According to DFT-PBEsol, a selenium atom occupying an arsenic lattice site (site 2 of 3) in In₆As₅Sb (space group P1̄) (1 of 10 replaced) has an energy of substitution of -0.9 eV.
According to SevenNet-l3i5+D3(BJ) (machine-learned potential), a bismuth atom occupying a tellurium lattice site (site 1 of 4) in InAl₃Te₄ (space group P6₃mc) (1 of 24 replaced) has an energy of substitution of 1.4 eV.